DFT results

With r2SCAN meta-GGA, we obtain for the (0001) Tc4CN surface [P-6m2] a surface energy of 1.88 J/m2. With r2SCAN meta-GGA, we obtain for the (211) MoMn2Co3B3 surface [Pmma] a surface energy of 2.95 J/m2. With r2SCAN meta-GGA, we obtain for the (100) surface of YBe4Al [F-43m] a surface energy of 0.79 J/m2. With r2SCAN meta-GGA, we obtain for the (210) surface of Co3Ga4 [P4/mmm] a surface energy of 1.68 J/m2. With r2SCAN+rVV10, we obtain for the (103) Ba2Zn2Be2Mn2As2Te5 surface [I-4m2] (remark: may be polar) a surface energy of 0.72 J/m2. Calculations on the (112) ZrNb3Cr2Mn6 surface [Cm] with r2SCAN meta-GGA yield a surface energy of 2.37 J/m2. Calculations on the (310) Cs2AgBi surface [Cmcm] with r2SCAN+rVV10 yield a surface energy of 0.28 J/m2. With DFT (PBEsol), we obtain for the (010) surface of Be3Zn3P4 [Pmm2] (remark: perhaps lowered by a distortion) a surface energy of 0.70 J/m2. With r2SCAN meta-GGA, we obtain for the (110) LaMoN3 surface [Pna21] a surface energy of 1.04 J/m2. With r2SCAN meta-GGA, we obtain for the (105) LaFe2Ge2 surface [I4/mmm] a surface energy of 1.25 J/m2. With r2SCAN meta-GGA, we obtain for the (211) Sm3S4 surface [I-43d] (alternate slab termination) a surface energy of 0.74 J/m2. With r2SCAN+rVV10, we obtain for the (100) Zr2P4O11F6 surface [C2/m] a surface energy of 0.14 J/m2. With r2SCAN meta-GGA, we obtain for the (11-22) ScZr2O3 surface [P-62m] a surface energy of 1.50 J/m2. With r2SCAN+rVV10, we obtain for the (10-11) surface of PbBiTe3 [R-3] (remark: perhaps lowered by a distortion) a surface energy of 0.23 J/m2. Calculations on the (01-13) LiScTe2 surface [P-3m1] with r2SCAN+rVV10 yield a surface energy of 0.52 J/m2. Calculations on the (100) LiCuBe4 surface [F-43m] with r2SCAN meta-GGA yield a surface energy of 2.17 J/m2. Calculations on the (211) As2Te3 surface [Ia-3] with r2SCAN+D4 yield a surface energy of 0.27 J/m2. With r2SCAN+rVV10, we obtain for the (101) Cs2SrAu2Bi2 surface [I41/amd] a surface energy of 0.35 J/m2. With r2SCAN meta-GGA, we obtain for the (31-1) LiSi2N3 surface [Cc] a surface energy of 2.37 J/m2. Calculations on the (11-26) surface of ScZr2NbFe8 [R3m] with r2SCAN+rVV10 yield a surface energy of 2.65 J/m2. Calculations on the (10-10) phenacite-type Ge3N4 surface with r2SCAN meta-GGA (remark: may be polar) yield a surface energy of 1.77 J/m2. With r2SCAN meta-GGA, we obtain for the (10-10) Li4NiCuN2 surface [P-3m1] a surface energy of 0.51 J/m2. Calculations on the (100) surface of ScTiCo6 [Fm-3m] with r2SCAN meta-GGA yield a surface energy of 2.09 J/m2. With r2SCAN meta-GGA, we obtain for the (102) Mn2CuGa surface [P4/mmm] a surface energy of 1.29 J/m2.